First-principles data

| formula | space group | system | functional | remark | result |
|---|---|---|---|---|---|
| bare W(110) surface | - | surface W atom (bonded to 10 W, and to F of the adsorbate; 0.1 Å above the adsorbate-free surface's top heavy atom) beside intact adsorbed HF, coverage 0.88 per nm² | r²SCAN on r²SCAN+rVV10 geometries | at best metastable, as a reacted form is lower | ground-state QTAIM charge of W 0.12 e; Bader charge on W in the core-hole state, including the charge of the hole -0.44 e |
| amorphous SiO2 with 4.1 OH groups/nm² | - | W atom (in a molecule with no bond to the surface; bonded to 6 Cl) of intact adsorbed WCl6, coverage 0.69 per nm² | r²SCAN on r²SCAN+rVV10 geometries | one small patch, and a learned potential made the glass; the surface is metastable, as it has a lower form; less sure, as electrons probably drifted into a level that the hole pulls down | Bader charge on W in the core-hole state, including the charge of the hole 2.10 e; ΔN_Bader of the adsorbate (core-hole state minus ground state, overestimates charge transfer) 0.21 |
| Ni3Si | Pm-3m | W diffusion via vacancies, on Ni's site, paired with a vacancy of Ni | r2SCAN | - | Bader charge of W in the lowest-energy configuration 0.61 e; W magnetic moment in the lowest-energy configuration 0 μB; ground-state relaxation volume 3.7 Å^3; minimum W-Ni distance in the ground state 2.44 Å; minimum W-Si distance in the ground state 2.50 Å |
| sandwich of non-crystalline SiO2 between tungsten (110) slabs enriched in oxygen by 1.8 atoms per nm² | - | W atom (bonded to 1 O at 2.05 Å and 10 W at 2.70 to 3.21 Å; bonded to the added O; 4.4 Å into the electrode from the electrode's other outer plane) at interstitial O (3.6 Å into the electrode from the electrode's outer plane) in a stack | r2SCAN | one small model of the interface; the stack has a lower, rebuilt form | ground-state QTAIM charge of W 0.27 e |
| orthorhombic Hf0.5Zr0.5O2 between W(001) electrodes | - | W atom (bonded to 1 F at 2.20 Å and 7 W at 2.60 to 3.28 Å; bonded to the added F; in the electrode's outer plane that the polarization points towards) at F on O's site (2.1 Å into the orthorhombic Hf0.5Zr0.5O2 from the electrode's outer plane that the polarization points towards) in a stack | r2SCAN | one small model of the interface | ground-state QTAIM charge of W -0.02 e |
| W-for-Mo substitution in amorphous Mo2C | - | mean over sites | r2SCAN | a learned potential made the glass | net atomic charge of W from Bader analysis 0.55 e; W Bader volume 14.9 Å^3; magnetic moment of the tungsten atom, m(W) 0 μB; d_NN of W 2.16 Å |
| bare α-Al2O3(0001) | - | W atom (in Cl2OW; bonded to O and 2 Cl, and to 2 O of the surface) of reacted WOCl4 (split into Cl2OW (on Al and O) and 2 × Cl (on Al)), coverage 0.73 per nm² | r²SCAN on r²SCAN+rVV10 geometries | other products may be lower | ground-state QTAIM charge of W 2.74 e |
| Mo | Im-3m | decohesion at a (100) layer of tungsten atoms substituting for molybdenum, 2.52 W per nm² or 1 per 4 primitive cells of the plane, neutral cell, cut between atomic planes 1.58 Å apart, with W on the relaxed surface after cleaving | r2SCAN | r2SCAN probably overstates the clean faces' magnetism | q_Bader(W) -0.23 e; d_min(W-Mo) 2.473 Å; height of tungsten relative to the outermost substrate atom -0.03 Å |
| (10-10)-oriented AlN whose outermost Al atoms each carry one NH2 and whose outermost N atoms each carry one H | - | W atom (bonded to 6 F, and to N of the surface) of intact adsorbed WF6, coverage 1.08 per nm² | r²SCAN on r²SCAN+rVV10 geometries | at best metastable, as a reacted form is lower; a bond of the surface opens; less sure, as electrons probably drifted into a level that the hole pulls down | Bader charge on W in the core-hole state, including the charge of the hole 3.05 e; ΔN_Bader of the adsorbate (core-hole state minus ground state, overestimates charge transfer) 0.52 |
| bare Ta(110) surface | - | W atom (in Cl4W; bonded to 4 Cl, and to 4 Ta of the surface) of the adsorbed product of the step WCl5 → WCl4* + Cl*, coverage 0.81 per nm² | r²SCAN on r²SCAN+rVV10 geometries | the product may have lower forms | ground-state QTAIM charge of W 0.40 e; Bader charge on W in the core-hole state, including the charge of the hole 0.11 e; ΔN_Bader of the adsorbate (core-hole state minus ground state, overestimates charge transfer) 1.15 |